First-principles data

We ran r2SCAN ΔSCF on Al on the As site in aluminum arsenide (AlAs) (charge +4, atom: Al with 3 As at 2.63 Å and 6 Al at 2.85 to 3.24 Å, part of the defect) (remark: such values missed their lab check, which had only other elements; one k-point can split like atoms by about 0.3 eV) and found that its Al 2p core-level shift (CLS) referenced to the ideal bulk crystal is 1.92 eV, its initial-state term of ΔE_B(Al 2p) (defective minus perfect crystal) is 2.16 eV and its ΔE_B(Al 2p) due to final-state effects (vs. the pristine host) is -0.24 eV. We ran HSE06 ΔSCF on an Al atom (bonded to 4 O at 1.72 to 1.80 Å; 2.0 Å from the defect's centre; 3.2 Å into the amorphous Al2O3 from the interface) at an O vacancy with added 2 H (charge +4; 2.4 Å into the amorphous Al2O3 from the interface) in a stack of amorphous Al2O3/amorphous SiO2 heterostructure (remark: atoms' shifts narrowly missed their lab check; one small model of the interface; includes a wider rearrangement of the stack; an unsure alignment; atoms move off their sites; the passivant doesn't stay bonded at the defect; the frozen core made Al's shifts 12% off in test molecules) and found that its Al 2p core-electron binding energy shift (ΔCEBE), zeroed at the interior average of the amorphous Al2O3 film without the defect is 1.64 eV. We ran PBEsol ΔSCF on r2SCAN geometries on a defect pair of an Al substitutional on Ge and an As substitutional on Ge in rutile germania in P42/mnm (charge 0, atom: Al with 6 O at 1.87 to 1.91 Å, part of the defect) (remark: such values missed their lab check, which had only other elements) and found that its Al 2p core-level binding energy shift relative to substitutional Al on the Ge site in charge state -1 is 0.47 eV. We ran PBEsol ΔSCF on r2SCAN geometries on P on N's site in wurtzite AlN in P63mc (charge +4, atom: Al with 4 N at 1.83 to 2.01 Å, 2 Al at 2.55 to 2.56 Å and 1 P at 2.57 Å, 2.6 Å from the defect) (remark: such values missed their lab check, which had only other elements; metastable, as the same atoms form a lower defect; an unsure alignment) and found that its Al 2p core-level shift (CLS) referenced to the ideal bulk crystal is 2.05 eV. We ran HSE06 ΔSCF on r2SCAN geometries on a defect pair of a Ca substitutional on Al and a Cl substitutional on O in alpha-aluminum oxide (charge 0, atom: Al with 5 O at 1.78 to 2.01 Å and 1 Cl at 2.13 Å, 2.1 Å from the defect) (remark: such values missed their lab check, which had only other elements) and found that its Al 2p core-level shift (CLS) referenced to the ideal bulk crystal is 0.05 eV. We ran PBEsol ΔSCF on HSE06 geometries on an Al atom (bonded to 3 N at 1.87 to 1.89 Å and 1 S at 2.24 Å; bonded to the added S; 1.7 Å into the Al0.25Ga0.75N from the interface at the N face (000-1) of Al0.25Ga0.75N) at an N dangling bond (backed by two Ga and one Al) with S in place of the N (charge 0; 0.6 Å into the Al0.25Ga0.75N from the interface at the N face (000-1) of Al0.25Ga0.75N) in a stack of Al2O3 on (0001) Al0.25Ga0.75N (remark: atoms' shifts narrowly missed their lab check; one small model of the interface; the glass has partly ordered; the frozen core made Al's shifts 12% off in test molecules) and found that its Al 2p core-level shift relative to the mean binding energy inside defect-free Al0.25Ga0.75N is 0.18 eV, its Al 2p binding energy shift due to initial-state effects, relative to the line averaged over the Al0.25Ga0.75N interior before the defect is introduced is 0.20 eV and its Al 2p core-level shift due to final-state screening, measured from the interior average of the Al0.25Ga0.75N with the defect absent is -0.02 eV. We ran HSE06 ΔSCF on an Al atom (bonded to 4 O at 1.73 to 1.82 Å; 3.0 Å from the defect's centre; 5.4 Å into the amorphous Al2O3 from the interface) at In on Al's site (charge 0; 5.1 Å into the amorphous Al2O3 from the interface) in a stack of amorphous Al2O3/amorphous InGaZnO4 heterostructure (remark: atoms' shifts narrowly missed their lab check; one small model of the interface; the frozen core made Al's shifts 12% off in test molecules) and found that its defect-induced shift in the Al 2p binding energy of the same atom is 0.40 eV. When an Al atom (bonded to 4 O at 1.72 to 1.84 Å; bonded to the added O; 1.0 Å into the amorphous Al2O3 from the interface) at an As dangling bond (backed by one Al, one Ga and one In) with O in place of the As (charge 0; 0.7 Å into the In0.5Ga0.5As from the interface) in a stack of As-terminated In0.5Ga0.5As(001)/Al2O3 heterostructure is calculated with HSE06 ΔSCF (remark: atoms' shifts narrowly missed their lab check; one small model of the interface; the alloy is an ordered stand-in; the frozen core made Al's shifts 12% off in test molecules), the defect-induced shift in the Al 2p binding energy of the same atom is -0.21 eV. We ran PBEsol ΔSCF on HSE06 geometries on an Al atom (bonded to 1 H at 1.64 Å and 3 O at 1.74 to 1.78 Å; bonded to the added H; 0.2 Å into the amorphous Al2O3 from the interface) at an O vacancy with added H (charge -1; 0.3 Å into the amorphous HfO2 from the interface) in a stack of amorphous HfO2 on amorphous Al2O3 (remark: atoms' shifts narrowly missed their lab check; one small model of the interface; includes a wider rearrangement of the stack; the frozen core made Al's shifts 12% off in test molecules) and found that its defect-induced shift in the Al 2p binding energy of the same atom is 0.04 eV, its initial-state contribution to the Al 2p core-level shift relative to the same atom without the defect is 0.25 eV and its Al 2p ΔBE, final-state part (with defect minus without, same atom) is -0.21 eV. When a defect pair of an Al substitutional on Si and an O substitutional on C in 4H-silicon carbide (4H polytype, charge +1, on the Si site with 4 C at 1.88 to 1.89 Å and the C site with 4 Si at 1.88 to 1.90 Å, atom: Al with 3 C at 1.94 Å and 1 O at 2.07 Å, part of the defect) is calculated with r2SCAN ΔSCF (remark: such values missed their lab check, which had only other elements), the Al 2p core-level binding energy shift relative to substitutional Al on the Si site in charge state -1 is 1.86 eV, the initial-state term of ΔE_B(Al 2p) (reference: Al on the Si site, defect charge -1) is 1.75 eV and the final-state contribution to the Al 2p core-level shift relative to Al on the Si site in charge state -1 is 0.11 eV. We ran PBEsol ΔSCF on HSE06 geometries on an Al atom (bonded to 3 N at 1.85 to 1.89 Å; 2.0 Å from the defect's centre; 5.8 Å into the Al0.25Ga0.75N from the interface at the metal face (0001) of Al0.25Ga0.75N) at an N vacancy (charge +1; 5.8 Å into the Al0.25Ga0.75N from the interface at the N face (000-1) of Al0.25Ga0.75N) in a stack of Si3N4 on the polar faces of Al0.25Ga0.75N (remark: atoms' shifts narrowly missed their lab check; one small model of the interface; the frozen core made Al's shifts 12% off in test molecules) and found that its defect-induced shift in the Al 2p binding energy of the same atom is 0.58 eV, its initial-state contribution to the Al 2p core-level shift relative to the same atom without the defect is 0.95 eV and its Al 2p ΔBE, final-state part (with defect minus without, same atom) is -0.37 eV. When a defect pair of an Al substitutional on Si and a Ti substitutional on Si in β-silicon nitride in P63/m (charge -1, atom: Al with 4 N at 1.82 to 1.83 Å, part of the defect) is calculated with PBEsol ΔSCF on r2SCAN geometries (remark: such values missed their lab check, which had only other elements), the Al 2p core-level binding energy shift relative to substitutional Al on the Si site in charge state -1 is 0.02 eV.